formula, system, theory, remark, electric quadrupole interaction constant C_Q(⁶⁷Zn) [MHz]
InGaZnO4 in a low-density amorphous state at 5.53 g/cm³, "Zn atom (bonded to 5 O; 3.97 Å from the defect) at interstitial H (charge -1; as H on metal; nearest metals In at 1.9 Å, In at 2.3 Å, Ga at 3.2 Å, In at 3.2 Å and In at 3.3 Å)", LAK on r²SCAN geometries, such values missed their lab check; a learned potential made the glass; usually not the lowest form at this charge, 17.5